With MACE-MPA-0 (machine-learned potential), we obtain for Y₆O₆TeS₂ [P-31m] a bulk elastic modulus of 94 GPa.

With DFT (r2SCAN), we obtain for K₂MnBr₄ [I4/mmm] (fixed Rb₂MnBr₄ cell) an arithmetic mean of the Voigt and Reuss shear moduli of 7.99 GPa, a polycrystalline Young's modulus (Hill) of 20.18 GPa, a C11 of 31.19 GPa, a C12 of 6.29 GPa, a C13 of 7.77 GPa and a C33 of 22.65 GPa.

With OFR2, we obtain for Al2Ge2O7 [P43212] a me* of 0.33 m0.

With AK13, we obtain for C₃H₇PO₂ [P-1] (at a pressure of 2 GPa) a me* of 4.15 m0.

With DFT (LDA), we obtain for NbRu₂Ni₃Al₄ [P4mm] a DOS near EF (about ±0.2 eV) of 0.572 states/eV per atom.

With MACE-MPA-0 (machine-learned potential), we obtain for ordered Sn₁.₅Ge₃.₅C₃ [R3m] a mean atomic volume of 16.5 Å³/atom.

With HISS+SOC, we obtain for ordered InP₀.₈₇₅Sb₀.₁₂₅ [P-4m2] a me* of 0.10 m0.

Calculations on CrPt₇ [I4/mmm] (+3% strain along [001], no Poisson relaxation) with DFT (r2SCAN) (remark: doubtful) yield a strain energy of 13.79 meV atom⁻¹.

With hybrid DFT (HSE06), we obtain for NiTlTe [C2/m] a mean atomic volume of 25.8 Å³/atom.

Calculations on As4SnS8 [F-43m] (at 4.5 GPa) with TASK yield a strong optical absorption onset E_onset at 10 μm⁻¹ of 2.139 eV, a power reflection coefficient at 589 nm of 37.42 %, a RI at 589 nm of 4.114, a 589 nm extinction coefficient of 0.377, a RI at 193 nm of 1.511 and a 193 nm extinction coefficient of 2.205.

Calculations on Ca₂TiO₃F₂ [P4/nmm] with DFT (r2SCAN) yield a mean atomic volume of 12.8 Å³/atom.

With DFT (r2SCAN), we obtain for CuGa₂PS₂ [I-4m2] (+4.5% strain along [001], no Poisson relaxation) a me* of 0.15 m0.